Calculated properties

Cr2WTaN2 [P4mm]
functional: r²SCAN
remark: doubtful
density of states N(E) averaged over approximately E_F ± 0.2 eV: 0.359 states/eV per atom

cubic titanium(IV) carbide
functional: WC
density of states N(E) averaged over approximately E_F ± 0.2 eV: 0.150 states/eV per atom

cubic SrVO3 [Pm-3m], +0.5% biaxial strain in the (111) plane
functional: PBE
density of states N(E) averaged over approximately E_F ± 0.2 eV: 0.313 states/eV per atom
largest atomic spin magnetic moment: 0.000 Bohr magnetons

SnAs2Se4 [I-4m2]
functional: PBE
density of states N(E) averaged over approximately E_F ± 0.2 eV: 0.285 states/eV per atom

InSc2 [P6_3/mmc]
functional: PW91
density of states N(E) averaged over approximately E_F ± 0.2 eV: 1.394 states/eV per atom

ordered Hf0.5Zr0.5 [P-6m2], +2% biaxial strain in the (0001) plane, other dimensions held
functional: LDA
density of states N(E) averaged over approximately E_F ± 0.2 eV: 0.910 states/eV per atom
mean carrier speed at the Fermi energy: 3.035 10⁵ m/s
energy relative to the unstrained structure: 13.62 meV atom⁻¹
average in-plane normal stress (+ tensile, − compressive): 4.882 GPa

BaMgCd2O4 [P4/mmm]
functional: PBE
density of states N(E) averaged over approximately E_F ± 0.2 eV: 0.095 states/eV per atom

WTa3N4 [Imm2], +2% biaxial strain in the (010) plane, other dimensions held
functional: LAK
density of states N(E) averaged over approximately E_F ± 0.2 eV: 0.265 states/eV per atom

Ni3Ag3Sn2 [P4mm], at 2 GPa
functional: PBEsol
density of states N(E) averaged over approximately E_F ± 0.2 eV: 0.569 states/eV per atom

AuCuSn2 [Pnnm]
functional: LDA
density of states N(E) averaged over approximately E_F ± 0.2 eV: 0.314 states/eV per atom

cubic perovskite CaMoO3 [Pm-3m], at 3 GPa
functional: PBE
density of states N(E) averaged over approximately E_F ± 0.2 eV: 0.361 states/eV per atom

VTa2N3 [P-6], on the lattice of Ta2NbN3
functional: PBE
density of states N(E) averaged over approximately E_F ± 0.2 eV: 0.228 states/eV per atom
isotropically averaged Drude plasma energy: 2.590 eV
ab-plane unscreened plasma frequency: 2.573 eV
ħω_p,c: 2.622 eV
ρ_0λ averaged over transport directions: 31.41 10⁻¹⁶ Ω m²
(ρλ)_ab: 30.12 10⁻¹⁶ Ω m²

Sn2SeTe [P-6m2]
functional: PBEsol
density of states N(E) averaged over approximately E_F ± 0.2 eV: 0.196 states/eV per atom
mean carrier speed at the Fermi energy: 6.497 10⁵ m/s

D019 Ti3In [P63/mmc]
functional: PBEsol
remark: doubtful
density of states N(E) averaged over approximately E_F ± 0.2 eV: 0.866 states/eV per atom

hcp Ag [P63/mmc]
functional: r²SCAN
density of states N(E) averaged over approximately E_F ± 0.2 eV: 0.275 states/eV per atom
shear modulus (VRH average): 30.14 GPa
Hill Young's modulus E_H: 82.32 GPa
energy relative to the face-centred cubic (fcc) structure: -1.24 meV atom⁻¹
Poisson's ratio (Hill): 0.366
longitudinal wave speed c_L in a polycrystal: 3.712 km s⁻¹
observed: Ag (Fm-3m): shear modulus = 30 GPa (polycrystal, annealed, commercial purity), longitudinal speed of sound = 3640 m/s; Ag (fcc, Fm-3m): Young's modulus = 76 GPa (annealed), Poisson's ratio = 0.38

palladium
functional: PBEsol
density of states N(E) averaged over approximately E_F ± 0.2 eV: 2.144 states/eV per atom
mean carrier speed at the Fermi energy: 2.951 10⁵ m/s
isotropically averaged Drude plasma energy: 7.440 eV
ρ_0λ averaged over transport directions: 4.080 10⁻¹⁶ Ω m²
observed: plasma energy = 6.5 eV (crystalline, Drude range up to 0.16 eV, damping 0.16 eV, optical)

SbNbAs2I2 [P-6m2]
functional: LDA
density of states N(E) averaged over approximately E_F ± 0.2 eV: 0.658 states/eV per atom

W3Ge2Si4 [I4/mmm]
functional: revPBE
density of states N(E) averaged over approximately E_F ± 0.2 eV: 0.140 states/eV per atom

Cu3Ir3V2 [P-4m2], at 5 GPa
functional: WC
density of states N(E) averaged over approximately E_F ± 0.2 eV: 0.926 states/eV per atom
electron spin polarization in an energy window around E_F: 28.74 %
largest atomic spin magnetic moment: 0.698 Bohr magnetons

AlPbLiP2 [Pmmm]
functional: PBEsol
density of states N(E) averaged over approximately E_F ± 0.2 eV: 0.404 states/eV per atom

ScBN2 [C2/m]
functional: LDA
density of states N(E) averaged over approximately E_F ± 0.2 eV: 0.131 states/eV per atom

NbTa2N3 [Cm]
functional: WC
density of states N(E) averaged over approximately E_F ± 0.2 eV: 0.052 states/eV per atom

Al4AuMn [I422], +1.5% uniaxial strain along [001]
functional: WC
density of states N(E) averaged over approximately E_F ± 0.2 eV: 0.432 states/eV per atom
electron spin polarization in an energy window around E_F: 10.24 %
largest atomic spin magnetic moment: 2.052 Bohr magnetons

Ga4O4TeSe [Cmmm]
functional: PBE
remark: doubtful
density of states N(E) averaged over approximately E_F ± 0.2 eV: 0.255 states/eV per atom

delta′-dititanium nitride, -1% biaxial strain in the (100) plane
functional: PBEsol
density of states N(E) averaged over approximately E_F ± 0.2 eV: 0.430 states/eV per atom
energy relative to the unstrained structure: 3.604 meV atom⁻¹
average in-plane normal stress (+ tensile, − compressive): -4.109 GPa

Al3RhRu4Ti2 [P4mm], -2.25% biaxial strain in the (110) plane, other dimensions held
functional: SCAN
density of states N(E) averaged over approximately E_F ± 0.2 eV: 0.440 states/eV per atom

ordered PbTe0.5S0.5 [Fmmm], at 4 GPa
functional: PW91
density of states N(E) averaged over approximately E_F ± 0.2 eV: 0.306 states/eV per atom

PtTaTe4 [P2/m]
functional: PBE+D3(BJ)
density of states N(E) averaged over approximately E_F ± 0.2 eV: 0.602 states/eV per atom

theta-CuGa2 [P4/mmm]
functional: WC
density of states N(E) averaged over approximately E_F ± 0.2 eV: 0.333 states/eV per atom
mean carrier speed at the Fermi energy: 10.82 10⁵ m/s

ordered Ta0.5Nb0.5P [P-6m2], +2.25% biaxial strain in the (0001) plane
functional: LDA
remark: doubtful
density of states N(E) averaged over approximately E_F ± 0.2 eV: 0.227 states/eV per atom

IrRu5 [P-6m2], +1.6% uniaxial strain along [1-100]
functional: r²SCAN
remark: doubtful: the k-mesh, or the interpolation on it, may be too coarse
density of states N(E) averaged over approximately E_F ± 0.2 eV: 0.773 states/eV per atom

Mg3GaAs [Pm-3m]
functional: PBEsol
density of states N(E) averaged over approximately E_F ± 0.2 eV: 0.576 states/eV per atom
shear modulus (VRH average): 15.03 GPa
Hill Young's modulus E_H: 39.94 GPa
C11: 81.41 GPa
C12: 17.49 GPa
C44: 8.58 GPa